- monoclinic HfO2, nitrogen interstitial (N_i), overall spin moment 0 μB when the defect charge is -1, 1 μB when it is -2: HSE06 (remark: one charge is never the lowest (negative U); such values missed their lab check) energy released on relaxing charge state -1 from the equilibrium geometry of charge state -2 to its own 3.04 eV
- W(CH3)6 on W(110): optB88-vdW//rev-vdW-DF2 (remark: the same calculation in rev-vdW-DF2 missed its lab check) adsorption energy E_ads (negative = bound) -0.88 eV, E_f [reference phases: W(s), CH4(g), H2(g)] 6.12 eV